crystal & case & theory & remark & result \\
\hline
a-HfO$_{2}$ with a surface OH coverage of 6.7 per nm² & reaction O-H* + Mo(PhEt)2 → O-Mo(PhEt)(PhEt·H)* (Mo(PhEt)2 = bis(ethylbenzene)molybdenum), supercell area of 1.19 nm² & HSE06-D3(BJ)//r²SCAN+rVV10 & not checked against measurements; one patch of a glass that a learned potential made & reaction energy from the separated reactants to the adsorbed products -0.98 eV \\
clean TiN(100) & reaction Ru(tmm)(CO)3 → Ru(tmm)(CO)2* + CO* (Ru(tmm)(CO)3 = tricarbonyl(trimethylenemethane)ruthenium) at a full inhibitor layer of pentanenitrile (bound by BuCN → C5H8N* + ½ H2; 2.8 per nm²), supercell area of 1.78 nm² & r²SCAN+rVV10 & not checked against measurements & reaction energy from the separated reactants to the adsorbed products -0.27 eV \\
amorphous SiO2 with 4.1 OH per nm² & reaction Co(CO)3(NO) → Co(CO)2(NO)* + CO at a full inhibitor layer of (dimethylamino)trimethylsilane (bound by SiMe3(NMe2) + H* → SiC3H9* + C2H7N; 2.8 per nm²), less one molecule per cell,, 1.45 nm² cell & optB88-vdW//r²SCAN+rVV10 & not checked against measurements; one patch of a glass that a learned potential made; the slab has a lower form & reaction energy from the separated reactants to the adsorbed products 0.63 eV; ΔE$_{rxn}$ (separated reactants → separated products) 0.78 eV \\